First-principles data

formula & symmetry & case & theory & remark & result \\
\hline
Dy$_3$CrO$_6$ & R-3 & - & r²SCAN & - & volume 13.4 Å³/atom \\
LuAl$_7$C$_{32}$N$_{16}$H$_{32}$Br$_{24}$ & C2 & - & r2SCAN+D4 & - & volume 15.7 Å³/atom \\
chalcopyrite CuBS$_2$ & - & - & PBEsol & - & volume 13.8 Å³/atom \\
HfMoAl & Amm2 & (100) slab & PET-MAD, on structures that it relaxed and DFT didn't & on the MoAl2 side of (100), next to Mo & barrier to splitting gaseous CH4 by a learned potential, which relaxed the structures 0.353 eV; barrier to splitting adsorbed CH4 by a learned potential, which relaxed the structures 0.74 eV; transition-state energy for splitting CH4 by a learned potential, which relaxed the structures 0.35 eV; energy of CH4's fragments side by side by a learned potential, which relaxed the structures -0.31 eV \\
CuNi3O6 & Cmmm & (130) surface & r²SCAN & - & surface energy 1.70 J/m2 \\
fluorite-type cobalt disilicide & - & (331) slab, spin-unpolarized & PBEsol & - & surface energy 1.93 J/m2 \\
Nd$_8$Cr$_7$IrO$_{24}$ & P-1 & (02-3) slab & r2SCAN+U & 4f levels left out & ionization potential 4.73 eV \\
SbSiTe3 & R-3 & - & r2SCAN+rVV10 & - & exfoliation energy 17.1 meV/Å²; depth of a free layer's highest filled level below the vacuum's 5.126 eV; net moment of a free layer 0 μB per nm²; calculated excess of a free layer's least direct gap over its band gap 0.24 eV; calculated excess of a free layer's band gap over the crystal's 0.61 eV \\
Sc$_4$Bi$_3$ & I-43d & - & r2SCAN+rVV10 & - & formation energy -0.77 eV/atom \\
Sc$_5$Sb$_4$S & R-3m & - & r2SCAN+rVV10 & - & formation energy -1.30 eV/atom \\
Bi$_{17}$W$_3$O$_{34}$ & P1 & species: O2 & r²SCAN & - & energy to give off O2 4.28 eV per molecule; mass that the first step gives off as O2 5.5 % \\
Zr$_4$RuPd & I422 & (101) slab & r²SCAN & - & surface energy 1.76 J/m2 \\
Sr7Mn4O15 & P21/c & - & r2SCAN+U+rVV10 & - & formation energy -2.73 eV/atom \\
weberite-type La$_3$TaO$_7$ & Cmcm & - & r²SCAN & - & density 7.14 g/cm³; energy above competing phases -52 meV/atom; cohesive energy 7.25 eV/atom \\
AlSbO$_3$ & R3m & - & r2SCAN+rVV10 & - & density 5.81 g/cm³; energy above competing phases 114 meV/atom; cohesive energy 5.30 eV/atom \\
Zr$_2$SnO$_5$ & Pmmn & - & G0W0 with spin-orbit coupling & - & calculated band gap 3.90 eV \\